Pb4SnTe5 [Immm] / PET-OMat-S (machine-learned potential) / minimum optical phonon frequency ω_min at the Γ point (imaginary modes negative): -41.88 cm^-1
LiHfNO [Pmmn] / DFT (r2SCAN) / E_form: -2.48 eV per atom
tetragonal Rb2MnI4 [#139] / MACE-MPA-0 (machine-learned potential) / shear modulus (VRH average): 8.03 GPa / VRH Young's modulus: 20.41 GPa / frequency of the highest optical mode at Γ in the computed cell: 140.2 cm^-1 / ν_VRH: 0.272 / longitudinal acoustic velocity (polycrystalline average): 2.574 km s⁻¹ / S-wave velocity of the polycrystalline material: 1.441 km s⁻¹
NiCu3In2 [P-3m1], +2.4% biaxial strain in the (10-10) plane / DFT (r2SCAN) / cell volume per atom: 14.6 Å³ per atom
trigonal MoTiSi3C5 [#156] / DFT-PBEsol / cell volume per atom: 11.3 Å³ per atom
CoNi3Cu2 [P2/m] / DFT-PBEsol (remark: without LO-TO splitting) / maximum zone-center phonon frequency (no LO-TO splitting): 295 cm^-1
orthorhombic Ta2O5 (ditantalum pentoxide) [#59], ε_[001] = -1%, uniaxial / DFT (r2SCAN) / E_strained − E_unstrained: 1.520 meV atom⁻¹ / stress along the uniaxial loading direction (positive for tension): -3.963 GPa
tetragonal MoRu2Co [#123], at the lattice parameters of TaRu2Co / DFT (LDA) / DOS near E_F (about ±0.2 eV): 0.890 states/eV per atom / Fermi-surface average of v_F: 4.141 10⁵ m/s / maximum spin magnetic moment on a single atom: 0.000 μB
half-Heusler ZrRhSb / GW (G0W0 from PBEsol) / computed band gap E_g: 1.58 eV
tetragonal Zr2Pt2GaAs [#122] / DFT (r2SCAN) (remark: without LO-TO splitting) / maximum zone-center phonon frequency (no LO-TO splitting): 240 cm^-1
trigonal TaMoSe2Te2 [#156], +1.6% (0001) biaxial strain / r2SCAN+rVV10 / DOS near E_F (about ±0.2 eV): 0.484 states/eV per atom / E_strained − E_unstrained: 6.747 meV atom⁻¹ / average in-plane stress (tensile positive): 2.737 GPa
C54-titanium disilicide, -2.4% (001) biaxial strain / DFT (r2SCAN) / minimum optical phonon frequency ω_min at the Γ point (imaginary modes negative): 202.3 cm^-1
orthorhombic TiPS [#71] / DFT (r2SCAN) / DOS near E_F (about ±0.2 eV): 0.169 states/eV per atom
Cu3Au-type Mn3Ge / r2SCAN+rVV10 / net magnetization: 2.32 μB per atom; vs experiment: Mn3Ge (D0_22, I4/mmm): saturation moment per atom 0.23 μB (298 K, composition Mn3.4Ge)
rhombohedral Al2AsSb [#160], ε_[11-20] = +1%, uniaxial / LAK / E_strained − E_unstrained: 0.830 meV atom⁻¹ / stress along the uniaxial loading direction (positive for tension): 0.982 GPa
orthorhombic Nb5Mo [#65] / SevenNet-0 (machine-learned potential) / shear modulus (VRH average): 14.40 GPa / VRH Young's modulus: 42.14 GPa / frequency of the highest optical mode at Γ in the computed cell: 166.4 cm^-1 / ν_VRH: 0.464 / longitudinal acoustic velocity (polycrystalline average): 4.937 km s⁻¹ / S-wave velocity of the polycrystalline material: 1.288 km s⁻¹
tetragonal CoNiCu [#107] / EAM (force field) (remark: without LO-TO splitting) / maximum zone-center phonon frequency (no LO-TO splitting): 270 cm^-1
tetragonal HfZr4Ag [#123] / LAK (remark: doubtful: it includes the strain energy of another functional's geometry) / E_form: 0.07 eV per atom
tetragonal V4MoC4 [#87] / hybrid DFT (HSE06) / computed band gap E_g: 0.00 eV
tetragonal Ca2OTe [#129] / hybrid DFT (HSE06) / computed band gap E_g: 2.79 eV
BaCuAl6 [P4/mmm] / rSCAN / DOS near E_F (about ±0.2 eV): 0.262 states/eV per atom
ZrNH [F-43m] / hybrid DFT (HSE06) / computed E_g^dir: 2.877 eV
rhombohedral Sc2InYN4 [#166] / DFT-PBEsol / Debye temperature derived from elastic moduli: 645.0 K
monoclinic CsH2N [#8], +2% (100) biaxial strain / r2SCAN+D3(BJ) (remark: without LO-TO splitting) / maximum zone-center phonon frequency (no LO-TO splitting): 3433 cm^-1
tetragonal SrMg2H6 [#123] / AM05+SOC (remark: without LO-TO splitting) / maximum zone-center phonon frequency (no LO-TO splitting): 1730 cm^-1
TiSi3C4 [P3m1], +1.6% uniaxial strain along [0001] / DFT (LDA) / computed E_g^dir: 1.228 eV
tetragonal V6WMo [#123] / LAK / DOS near E_F (about ±0.2 eV): 1.441 states/eV per atom
hexagonal CaAg2Sn3 [#191], at the lattice parameters of BaAg2Sn3 / MS-PBEl / DOS near E_F (about ±0.2 eV): 0.396 states/eV per atom
trigonal HfTaNbC3 [#164] / MS-B86bl / cell volume per atom: 11.5 Å³ per atom
orthorhombic Cs2Pd2PtSe4 [#69] / DFT-PBEsol / S-wave velocity of the polycrystalline material: 1.171 km s⁻¹ / Debye temperature derived from elastic moduli: 127.7 K
Sc3BiAs4O16 [P2] / GW (G0W0 from r2SCAN) / computed band gap E_g: 5.61 eV
orthorhombic CoGe2 (cobalt digermanide) [#64], +1.5% (001) biaxial strain / DFT (r2SCAN) / largest Ge–ligand distance in the first coordination shell: 3.020 Å / strain component in the direction normal to (001): -0.996 %